According to ωB97M-V//r2SCAN+rVV10, the reaction [C2H2N3]* + HfCp(NMe2)3 → NMe2* + [C2H2N3]Hf(C5H5)(NMe2)2 (HfCp(NMe2)3 = (cyclopentadienyl)tris(dimethylamido)hafnium) at a full inhibitor layer of 1,2,4-triazole (bound by triazole + OH* → C2H2N3* + H2O; 3.4 per nm²), less one molecule per cell, on amorphous SiO₂ surface with an OH density of 4.1 nm⁻² (A = 1.45 nm² per cell) (remark: not checked against measurements; a higher saddle may lie on the way; an unconfirmed saddle; one patch of a glass that a learned potential made; the slab has a lower form) has a TS energy relative to separated reactants of -0.47 eV and an activation energy E_a referenced to the adsorbed state of 0.57 eV.